LuCo₅ in P6/mmm was studied in DFT (PBE), where its mass per unit volume equals 9.63 g/cm^3, its decomposition energy ΔE_d (compound minus competing phases) equals 39 meV/atom, its E_coh per atom equals 4.99 eV per atom and its D(E_F) equals 1.66 per eV per atom.
Within r2SCAN meta-GGA, Ga₃Al₃O₆N₂ in R-3m is found to have a mass per unit volume of 5.05 g/cm^3 and an E_coh per atom of 5.47 eV per atom.
Within r2SCAN meta-GGA, Nb2Al in I4/mmm (no spin) is found to have a mass per unit volume of 6.76 g/cm^3, an E_coh per atom of 5.68 eV per atom and a D(E_F) of 1.12 per eV per atom. In the lab, Nb2Al (P42/mnm) shows a density of 6.9 g/cm³.
Li10Fe2N7 in P1 was studied in r2SCAN meta-GGA, where its mass per unit volume equals 2.50 g/cm^3, its decomposition energy ΔE_d (compound minus competing phases) equals 62 meV/atom and its E_coh per atom equals 3.53 eV per atom.
Within r2SCAN+U, Ba₃W₂Mo₂O₁₂ in P-4m2 is found to have a mass per unit volume of 7.30 g/cm^3.
AgZnNbSe4 in P-42m was studied in r2SCAN+rVV10, where its mass per unit volume equals 4.94 g/cm^3, its decomposition energy ΔE_d (compound minus competing phases) equals 236 meV/atom and its E_coh per atom equals 3.68 eV per atom.
Within r2SCAN meta-GGA, caesium selenate in Pnma is found to have a mass per unit volume of 4.44 g/cm^3, a decomposition energy ΔE_d (compound minus competing phases) of -180 meV/atom and an E_coh per atom of 3.74 eV per atom. Measurements on it find a density of 4.4528 g/cm³ (293 K).
argentic fluoride in I4/mcm was studied in r2SCAN meta-GGA, where its mass per unit volume equals 5.84 g/cm^3 and its E_coh per atom equals 2.85 eV per atom. In the lab, AgF2 (orthorhombic, Pbca) shows a density of 5.942 g/cm³.